Task: estimate the DFT (r2SCAN) result for stage-1 LiC6.
Answer: shear modulus μ 126 GPa and Young's modulus 300 GPa

Q: What does DFT (r2SCAN) give for Ti3ZnO in No. 63?
A: The net magnetic moment μ is 0.00 μB per atom.